DFT-HSE06 predicts that Ti on the Ga site (site 2 of 3) in InGa₅Sb₆ (No. 3) (1 in 10) (remark: doubtful: it includes the strain energy of another functional's geometry) has a substitutional energy of 0.7 eV.
DFT-PBEsol predicts that Sb on the P site (site 2 of 2) in ordered TaAs₀.₄P₀.₆ (No. 187) (1 in 9) has a substitutional energy of 2.8 eV.
DFT-PBEsol predicts that Pb on the Al site in Ta₃Al₂C (No. 213) (1 in 8) (remark: doubtful) has a substitutional energy of 2.3 eV.
r²SCAN+SOC gives Ge on the Bi site (8-fold site) in BaCaZnBi₂ (No. 36) (1 in 12) (remark: doubtful: it includes the strain energy of another functional's geometry) a substitutional energy of 0.6 eV.
mBEEF predicts that Ir on the Co site in Nb₃Co (No. 223) (1 in 8) (remark: doubtful: it includes the strain energy of another functional's geometry) has a substitutional energy of -1.7 eV.
DFT (LDA) gives Sb substituting for As in ScZr2As (Cmcm) (1 in 6) (remark: doubtful: it includes the strain energy of another functional's geometry) a substitutional energy of 1.2 eV.
MACE-MPA-0 (machine-learned potential) predicts that Fe substituting for Ir in V6IrNi (Pm-3) (1 in 4) has a substitutional energy of 1.2 eV.
BEEF-vdW predicts that C on the N site (site 1 of 2) in YHf₂N₃ (No. 12) (1 in 15) (remark: doubtful: it includes the strain energy of another functional's geometry) has a substitutional energy of 1.4 eV.
DFT-r2SCAN gives Cr on the Fe site (next to 2 Co, 4 Fe, 2 Ni and 4 Pt) in Fe₆Co₃Pt₄Ni₃ (No. 65) (1 in 12) a substitutional energy of 0.7 eV.
DFT-HSE06 predicts that F on the O site (2-fold site) in BaO₈Cl₂ (No. 70) (1 in 32) has a substitutional energy of 0.1 eV.
DFT-PBEsol gives P on the S site in CuAlSSe (No. 9) (1 in 10) a substitutional energy of 1.7 eV.
MACE-MPA-0 (machine-learned potential) predicts that Si on the Ge site (site 5 of 5) in Sn₆CGe₅ (No. 1) (1 in 10) has a substitutional energy of 0.2 eV.
rMS-RPBEl predicts that Y on the Ag site in chalcopyrite AgGaS₂ (1 in 16) (remark: doubtful: it includes the strain energy of another functional's geometry) has a substitutional energy of -0.7 eV.
MACE-MPA-0 (machine-learned potential) predicts that P on the O site in La₃SnO₂ (No. 139) (1 in 10) has a substitutional energy of 4.6 eV.
TM predicts that Al on the B site in GaBNP (No. 26) (1 in 8) (remark: doubtful: the cell isn't fully relaxed) has a substitutional energy of -0.8 eV.
DFT-HSE06 predicts that Ga substituting for Au (5-fold site) in Sr2Au3Zn4Al (C222) (1 in 9) (remark: doubtful: the cells may differ in a second way, such as a distortion that only some of them made, so their differences needn't come from the stated change) has a substitutional energy of 0.5 eV.
DFT-PBEsol gives Se on the P site in Ti₄N₂PSb (No. 187) (1 in 4) a substitutional energy of 0.0 eV.
DFT-r2SCAN predicts that Ba on the La site in La₂Ir₂Cu (No. 12) (1 in 12) has a substitutional energy of 1.4 eV.
DFT-PBEsol gives Pd on the Al site in B20 PtAl (1 in 16) a substitutional energy of 2.2 eV.
PET-OMat-S (machine-learned potential) predicts that Pt substituting for Ni in NiIn2Te4 (I-4) (1 in 5) has a substitutional energy of 0.0 eV.
DFT (LDA) predicts that Au on the Co site (site 3 of 3) in RuCoAl₂ (No. 99) (1 in 12) (remark: doubtful: it includes the strain energy of another functional's geometry) has a substitutional energy of 0.4 eV.
AM05 gives S on the As site (site 2 of 2) in ordered InP₀.₅As₀.₂₅Sb₀.₂₅ (No. 8) (1 in 4) (remark: doubtful: it includes the strain energy of another functional's geometry) a substitutional energy of 0.0 eV.
DFT-r2SCAN gives Li on the Pd site (8-fold site) in Sr₂CaPd₃Sb₄ (No. 21) (1 in 9) a substitutional energy of -0.3 eV.
DFT-r2SCAN gives Nb on the Pt site (4-fold site) in Pt₂Si (No. 157) (1 in 18) (remark: doubtful: a reported test of magnetic order or of stability may not show what is said of it) a substitutional energy of 1.4 eV.